Simulation summary

B2O3 (space group C2), gap: HSE06, wavelength: 200, thickness: 500 by r²SCAN+rVV10 with independent particles and HSE06's gap -> polarization-dependent absorption edge shift 0.22 eV, optical absorption coefficient α at 200 nm 0.00 per μm, IPA optical dielectric constant 2.24, reciprocal dispersive power 76.9